Calculated properties

[GGA-PBEsol] baddeleyite-type titanium dioxide, (001) facet, 4.9 Å thick film: surface energy σ = 0.82 J m-2; vs measured: TiO2 (rutile, P42/mnm): mean surface energy 2.2 J/m² (surface enthalpy)
[PET-OMat-S+D3(BJ) (machine-learned potential)] rhombohedral BiSbSeTe2 [No. 160]: bulk modulus B = 44 GPa